[one-shot HSE06 on r2SCAN+rVV10 orbitals and geometries] a free-standing (011) film of 8 cation layers cut from polar orthorhombic (Pca21) HfO2, polar axis c, with 2 H2O taken up on each face and 1 × (H⁺ taken off on the positive face and H⁺ added on the negative face) per 37 Å² cell (remark: not checked against measurements): surface energy (mean of both faces, relative to the crystal and free H2O at 0 K) = 0.27 J/m2, energy relative to the bulk monoclinic (P21/c) phase and free H2O at 0 K = 151.4 meV per cation, energy of the crystal that it was cut from relative to the bulk monoclinic (P21/c) phase = 71.9 meV per cation
[RPBE ΔSCF on r2SCAN+rVV10 geometries] pristine (010) facet of Pnma NiSi (smallest lattice constant b), Pt atom (bonded to 4 C, and to Si of the surface) of intact adsorbed Pt(MeCp)Me3, coverage 0.89 per nm² (remark: its lab check passed, but had no case like this; the thin slab distorts; the surface is metastable, as it has a lower form; partly dissociated, with a bond stretched by over 18%; its calibration, in a metal, may not carry over; at best metastable, as a reacted form is lower; less sure for a transition metal in a compound): core-level Pt 4f7/2 binding energy (from the Fermi level, calibrated to one measured line) = 72.83 eV
[HSE06 on r2SCAN geometries] amorphous indium gallium zinc oxide with an atomic ratio of In:Ga:Zn = 1:1:2, O atom (bonded to 1 In and 2 Zn; 3.50 Å from the defect) at interstitial H (charge -1; as H on metal; nearest metals Zn at 1.7 Å, In at 2.0 Å, Zn at 2.5 Å, Ga at 3.1 Å and Zn at 3.1 Å) (remark: such values missed their lab check; a learned potential made the glass; usually not the lowest form at this charge): quadrupole coupling C_Q of ¹⁷O = 4.64 MHz
[r2SCAN+rVV10] amorphous Al2O3 with 7.2 OH per nm², reaction O-H* + MoCp2H2 → O-MoH2(C5H5)* + CpH (MoCp2H2 = bis(cyclopentadienyl)dihydridomolybdenum) at a full inhibitor layer of aniline (bound by aniline + OH* → C6H6N* + H2O; 4.5 per nm²), 1.11 nm² cell (remark: not checked against measurements; from a constrained structure, not a true saddle; one patch of a glass that a learned potential made; the slab has a lower form): transition-state energy (relative to the separated reactants) = 7.30 eV, activation barrier (from the adsorbed state) = 7.80 eV, shift of the transition-state energy by the inhibitor (inhibited less uninhibited surface, each at its best site) = 6.69 eV